Computed values

monoclinic HfO2 (P21/c), Y on Hf's site next to interstitial H, in its lowest form at each charge by HSE06 (remark: the supercell may bias an open shell's anisotropy; not checked against measurements) => Fermi level above E_V at which the stable charge state changes between +1 and 0, for a hydrostatic volume change of -1.5% 0.296 eV, Fermi level above E_V at which the stable charge state changes between +1 and 0, for a hydrostatic volume change of +1.5% 0.305 eV, thermodynamic transition level ε(+1/0) relative to the valence band maximum under -2% biaxial strain in the (001) plane 0.316 eV, thermodynamic transition level ε(+1/0) relative to the valence band maximum under +2% biaxial strain in the (001) plane 0.326 eV, Fermi level above E_V at which the stable charge state changes between +1 and 0, at -1% strain under uniaxial stress along [100] 0.303 eV, Fermi level above E_V at which the stable charge state changes between +1 and 0, at +1% strain under uniaxial stress along [100] 0.281 eV
wurtzite gallium mononitride (P6_3mc), substitutional Mn on the Ga site next to substitutional As on the N site, most favourable atomic arrangement for each defect charge by HSE06 (remark: not checked against measurements) => Fermi level above E_V at which the stable charge state changes between +1 and 0, for a hydrostatic volume change of -1.5% 1.167 eV, Fermi level above E_V at which the stable charge state changes between +1 and 0, for a hydrostatic volume change of +1.5% 1.105 eV, thermodynamic transition level ε(+1/0) relative to the valence band maximum under -2% biaxial strain in the (001) plane 1.233 eV, thermodynamic transition level ε(+1/0) relative to the valence band maximum under +2% biaxial strain in the (001) plane 0.902 eV, ε(+1/0) − E_VBM for the lowest-energy orientation under [100] uniaxial stress at -1% strain 1.153 eV, ε(+1/0) − E_VBM for the lowest-energy orientation under [100] uniaxial stress at +1% strain 1.128 eV